First-principles data

Task: estimate the revPBE result for ordered Sn0.5Ge0.5Se0.25Te0.75 [Cm] (uniaxially strained by -3% along [001], zero transverse strain).
Answer: orientationally averaged effective hole mass (harmonic average) 0.275 mₑ

Q: What does SCAN give for manganese(II) oxide [R-3m] (uniaxially strained by +2% along [11-20], zero transverse strain)?
A: The orientationally averaged effective hole mass (harmonic average) is 0.840 mₑ and the highest spin moment of any atom is 4.443 μB.
Experiment gives unstrained MnO (NaCl type, rhombohedrally distorted, R-3m) an ordered moment of 4.7 μB (for Mn).

Q: What does MS2 give for a free-standing 2D crystal of Pt1 S2 Se2 Zr1 (uniaxial ε = +4.5% along the shortest lattice translation)?
A: The orientationally averaged effective hole mass (harmonic average) is 0.542 mₑ, the strain-induced change in total energy is 17.23 meV per atom and the in-plane uniaxial stress (+ tensile, − compressive) is 3.402 N/m.

Q: What does WC give for alpha-Sr3P2O8 [R-3m] (+2% uniaxial strain along [11-20], other dimensions held)?
A: The orientationally averaged effective hole mass (harmonic average) is 1.915 mₑ, the strain-induced change in total energy is 2.623 meV per atom and the applied uniaxial stress (σ > 0 for tension) is 3.226 GPa.

Task: estimate the GGA-PBE result for ordered PbZr0.5Ti0.5O3 [Pmm2] (+1.12% shear, axes [100] and [001]) (remark: doubtful).
Answer: orientationally averaged effective hole mass (harmonic average) 0.578 mₑ

Q: What does LDA give for ordered In0.25Ga0.25Al0.5N [P-42m] (uniaxial strain ε = +1.6% along [001])?
A: The orientationally averaged effective hole mass (harmonic average) is 0.481 mₑ.

Task: estimate the mBJ result for K2NbBiO6 [Fm-3m] (remark: doubtful).
Answer: orientationally averaged effective hole mass (harmonic average) 1.851 mₑ

Task: estimate the LDA result for ordered Ga1.5Al0.5O3 [R3].
Answer: orientationally averaged effective hole mass (harmonic average) 1.502 mₑ

Task: estimate the r²SCAN result for Al2 N4 Sn1 Zn1 [Pm].
Answer: orientationally averaged effective hole mass (harmonic average) 0.598 mₑ

Q: What does r²SCAN give for Cs2 Te3 [Cmc21]?
A: The orientationally averaged effective hole mass (harmonic average) is 1.253 mₑ.

Q: What does vdW-DF2 give for Cd1 Se1 Te2 Zn2 [Cm] (ε_biax = +2.4% in the (010) plane) (remark: doubtful: the gap is so narrow that the bands may be inverted)?
A: The orientationally averaged effective hole mass (harmonic average) is 0.096 mₑ.

Q: What does GGA-PBEsol give for ordered Mg0.25Cd0.25Zn0.5O [P3m1]?
A: The orientationally averaged effective hole mass (harmonic average) is 0.473 mₑ.

Task: estimate the GLLB-SC result for indium germanate [Fd-3m] (ε_biax = +2.4% in the (001) plane) (remark: doubtful).
Answer: orientationally averaged effective hole mass (harmonic average) 1.048 mₑ

Task: estimate the rev-vdW-DF2 result for ordered PbS0.375Se0.625 [Pm] (ε_biax = +0.8% in the (001) plane) (remark: doubtful).
Answer: orientationally averaged effective hole mass (harmonic average) 0.138 mₑ

Q: What does GGA-PBE give for Sn2HfTiO6 [Fm-3m] (on the lattice of Pb2HfTiO6)?
A: The orientationally averaged effective hole mass (harmonic average) is 0.389 mₑ.

Task: estimate the GGA-PBEsol result for CsRbGa2BrCl5 [Imm2] (remark: doubtful).
Answer: orientationally averaged effective hole mass (harmonic average) 0.625 mₑ